When Mo [Im-3m] (in biaxial tension in (100), equal strains in the plane, free along its normal) is calculated with r2SCAN, the dilatation (V − V_0)/V_0 at ε_biaxial = 9% is 11.1 %, the dilatation (V − V_0)/V_0 at ε_biaxial = 9.5% is 10.9 % and the dilatation (V − V_0)/V_0 at ε_biaxial = 10% is 9.8 %.